We ran transition-state theory on HSE06-D3(BJ)//r²SCAN+rVV10 on the reaction [C6H4N3]* + Hf(NMe2)4 → NMe2* + [C6H4N3]Hf(NMe2)3* (Hf(NMe2)4 = tetrakis(dimethylamido)hafnium) at a full inhibitor layer of benzotriazole (bound by benzotriazole + OH* → C6H4N3* + H2O; 4.2 per nm²), less one molecule per cell, on amorphous HfO2 with 6.7 OH per nm² (1.19 nm² cell, gas at 10 Pa) (remark: not checked against measurements; from a constrained structure, not a true saddle; one patch of a glass that a learned potential made; the top is only an upper limit; the top may be a constrained point on the way into the layer; the top of the way in, as none of the reaction's own was located; with estimated vibrations) and found that its log10 k_fwd (k_fwd in s⁻¹, adsorbed reactant) at 250 °C is -4.1.

When the reaction [C5H6O2]H* + HfCpCl3 → [C5H6O2]Hf(C5H5)Cl2* + HCl (HfCpCl3 = trichloro(cyclopentadienyl)hafnium) at a full inhibitor layer of acetylacetone (enol) (bound by Hacac → C5H7O2* + ½ H2; 2.5 per nm²) on clean (0001) facet of Ru (in-plane cell area 1.57 nm², pressure of the gas 10 Pa) is calculated with transition-state theory on optB88-vdW//r²SCAN+rVV10 (remark: not checked against measurements; from a constrained structure, not a true saddle; the products lie above the transition state; with estimated vibrations), the log10 k_fwd (k_fwd in s⁻¹, adsorbed reactant) at 250 °C is 5.5.